[B2GP-PLYP-D3(BJ)//ωB97X-D3(BJ)] gas-phase dissociative ionization e⁻ + TiF4(NCMe) → TiF3(NCMe) + F⁺ + 2 e⁻, NCMe: acetonitrile (remark: not checked against measurements): thermochemical threshold energy at 0 K = 22.75 eV
[B2GP-PLYP-D3(BJ)//ωB97X-D3(BJ)] the gas-phase dissociative electron attachment e⁻ + Te(NHMe)2 → Te(NHMe) + NHMe⁻ (remark: not checked against measurements): thermochemical threshold energy at 0 K = 1.64 eV